Sr2CaBi2 (P-3m1), holes by HSE06 + SOC => thermopower S with 1e+18 carriers/cm³ at 900 K -27 μV K⁻¹, thermopower S with 1e+19 carriers/cm³ at 900 K 282 μV K⁻¹, thermopower S with 1e+20 carriers/cm³ at 900 K 178 μV K⁻¹, thermopower S with 1e+21 carriers/cm³ at 900 K 56 μV K⁻¹
Sr2MgH6 (P-3m1), holes by r²SCAN + SOC => thermopower S with 1e+18 carriers/cm³ at 900 K 730 μV K⁻¹, thermopower S with 1e+19 carriers/cm³ at 900 K 532 μV K⁻¹, thermopower S with 1e+20 carriers/cm³ at 900 K 335 μV K⁻¹, thermopower S with 1e+21 carriers/cm³ at 900 K 147 μV K⁻¹
Pb3SnTe4 (P4/mmm), electrons by r²SCAN + SOC (remark: The undoped crystal's own electrons and holes change the coefficient by 10 μV/K or more up to 10¹⁹ per cm³ at 300 K, up to 10¹⁹ at 600 K and up to 10²⁰ at 900 K, and the second set's often at heavier doping and lower temperature too. Those values hang on the gap, and on giving electrons and holes the same relaxation time. r2SCAN usually makes a gap too narrow. HSE06 gives these bands a gap of 0.06 eV) => thermopower S with 1e+18 carriers/cm³ at 900 K -15 μV K⁻¹, thermopower S with 1e+19 carriers/cm³ at 900 K -45 μV K⁻¹, thermopower S with 1e+20 carriers/cm³ at 900 K -136 μV K⁻¹
rhombohedral Cs<sub>3</sub>(B<sub>12</sub>H<sub>12</sub>)Br (R-3m), holes by HSE06 + SOC => thermopower S with 1e+18 carriers/cm³ at 900 K 782 μV K⁻¹, thermopower S with 1e+19 carriers/cm³ at 900 K 583 μV K⁻¹, thermopower S with 1e+20 carriers/cm³ at 900 K 384 μV K⁻¹, thermopower S with 1e+21 carriers/cm³ at 900 K 182 μV K⁻¹
triclinic CuP<sub>10</sub> (P-1), CB electrons by HSE06 + SOC => thermopower S with 1e+18 carriers/cm³ at 900 K -666 μV K⁻¹, thermopower S with 1e+19 carriers/cm³ at 900 K -468 μV K⁻¹, thermopower S with 1e+20 carriers/cm³ at 900 K -272 μV K⁻¹, thermopower S with 1e+21 carriers/cm³ at 900 K -91 μV K⁻¹
CaPtSi (P213), holes by HSE06 + SOC => thermopower S with 1e+18 carriers/cm³ at 900 K 21 μV K⁻¹, thermopower S with 1e+19 carriers/cm³ at 900 K 21 μV K⁻¹, thermopower S with 1e+20 carriers/cm³ at 900 K 21 μV K⁻¹, thermopower S with 1e+21 carriers/cm³ at 900 K 21 μV K⁻¹
tetragonal ordered Mg<sub>0.5</sub>Cd<sub>0.5</sub>S (P-4m2), holes by HSE06 + SOC => thermopower S with 1e+18 carriers/cm³ at 900 K 784 μV K⁻¹, thermopower S with 1e+19 carriers/cm³ at 900 K 586 μV K⁻¹, thermopower S with 1e+20 carriers/cm³ at 900 K 390 μV K⁻¹, thermopower S with 1e+21 carriers/cm³ at 900 K 206 μV K⁻¹
cubic lead zirconate (Pm-3m), CB electrons by HSE06 + SOC => thermopower S with 1e+18 carriers/cm³ at 900 K -592 μV K⁻¹, thermopower S with 1e+19 carriers/cm³ at 900 K -395 μV K⁻¹, thermopower S with 1e+20 carriers/cm³ at 900 K -207 μV K⁻¹, thermopower S with 1e+21 carriers/cm³ at 900 K -74 μV K⁻¹
triclinic ZnTaO<sub>3</sub>F (P-1), CB electrons by r²SCAN + SOC => thermopower S with 1e+18 carriers/cm³ at 900 K -775 μV K⁻¹, thermopower S with 1e+19 carriers/cm³ at 900 K -577 μV K⁻¹, thermopower S with 1e+20 carriers/cm³ at 900 K -379 μV K⁻¹, thermopower S with 1e+21 carriers/cm³ at 900 K -188 μV K⁻¹
monoclinic BaAgNbS<sub>4</sub> (P2<sub>1</sub>/m), CB electrons by HSE06 + SOC => thermopower S with 1e+18 carriers/cm³ at 900 K -816 μV K⁻¹, thermopower S with 1e+19 carriers/cm³ at 900 K -617 μV K⁻¹, thermopower S with 1e+20 carriers/cm³ at 900 K -419 μV K⁻¹, thermopower S with 1e+21 carriers/cm³ at 900 K -219 μV K⁻¹
rhombohedral Sr<sub>2</sub>Mg(BO<sub>3</sub>)<sub>2</sub> (R-3m), holes by r²SCAN + SOC => thermopower S with 1e+18 carriers/cm³ at 900 K 703 μV K⁻¹, thermopower S with 1e+19 carriers/cm³ at 900 K 505 μV K⁻¹, thermopower S with 1e+20 carriers/cm³ at 900 K 309 μV K⁻¹, thermopower S with 1e+21 carriers/cm³ at 900 K 136 μV K⁻¹
trigonal Rb<sub>2</sub>Al<sub>2</sub>Sb<sub>2</sub>O<sub>7</sub> (P-3m1), holes by r²SCAN + SOC => thermopower S with 1e+18 carriers/cm³ at 900 K 831 μV K⁻¹, thermopower S with 1e+19 carriers/cm³ at 900 K 633 μV K⁻¹, thermopower S with 1e+20 carriers/cm³ at 900 K 434 μV K⁻¹, thermopower S with 1e+21 carriers/cm³ at 900 K 235 μV K⁻¹
CuPtRhS4 (Imma), holes by r²SCAN + SOC (remark: The undoped crystal's own electrons and holes change the coefficient by 10 μV/K or more up to 10¹⁹ per cm³ at 600 K and up to 10²⁰ at 900 K, and the second set's often at heavier doping and lower temperature too. Those values, of which some even have their sign reversed, hang on the gap, and on giving electrons and holes the same relaxation time. r2SCAN usually makes a gap too narrow. HSE06 gives these bands a gap of 1.32 eV) => thermopower S with 1e+18 carriers/cm³ at 900 K -309 μV K⁻¹, thermopower S with 1e+19 carriers/cm³ at 900 K -192 μV K⁻¹, thermopower S with 1e+20 carriers/cm³ at 900 K 380 μV K⁻¹, thermopower S with 1e+21 carriers/cm³ at 900 K 257 μV K⁻¹
monoclinic La<sub>2</sub>N<sub>2</sub>Se (C2/c), CB electrons by r²SCAN + SOC (remark: The undoped crystal's own electrons and holes change the coefficient by 10 μV/K or more up to 10¹⁹ per cm³ at 900 K, and the second set's often at heavier doping and lower temperature too. Those values hang on the gap, and on giving electrons and holes the same relaxation time. r2SCAN usually makes a gap too narrow. HSE06 gives these bands a gap of 1.28 eV) => thermopower S with 1e+18 carriers/cm³ at 900 K -149 μV K⁻¹, thermopower S with 1e+19 carriers/cm³ at 900 K -502 μV K⁻¹, thermopower S with 1e+20 carriers/cm³ at 900 K -341 μV K⁻¹, thermopower S with 1e+21 carriers/cm³ at 900 K -168 μV K⁻¹
cubic ordered CdTe<sub>0.875</sub>Se<sub>0.125</sub> (F-43m), CB electrons by r²SCAN + SOC => thermopower S with 1e+18 carriers/cm³ at 900 K -343 μV K⁻¹, thermopower S with 1e+19 carriers/cm³ at 900 K -173 μV K⁻¹, thermopower S with 1e+20 carriers/cm³ at 900 K -65 μV K⁻¹
tetragonal MgZnSi<sub>2</sub>As<sub>4</sub> (I-4), holes by HSE06 + SOC => thermopower S with 1e+18 carriers/cm³ at 900 K 656 μV K⁻¹, thermopower S with 1e+19 carriers/cm³ at 900 K 459 μV K⁻¹, thermopower S with 1e+20 carriers/cm³ at 900 K 275 μV K⁻¹, thermopower S with 1e+21 carriers/cm³ at 900 K 130 μV K⁻¹